Calculated properties

| Crystal | Symmetry | Case | Method | Result |
|---|---|---|---|---|
| ZnPd7As2Te2 | I4/mmm | Al dopant on an As site (Al_{As}), 1 out of 4 | r²SCAN | unit-cell parameter a 3.933 Å; unit-cell edge length c 29.17 Å; average distance from the dopant site to its 5 nearest neighbors 2.473 Å; volumetric strain based on volume per atom -0.269 % |
| CaSb2F12 | C2 | - | HSEsol | conduction-band effective mass 0.81 m_e |